Calculated properties

[PBEsol] orthorhombic SrMg₃O₄ (space group Cmmm, No. 65): cell volume per atom = 11.3 Å3/atom
[MACE-MPA-0 (machine-learned potential)] rhombohedral CaBi₂ZrO₆ (space group R3, No. 146): cell volume per atom = 15.7 Å3/atom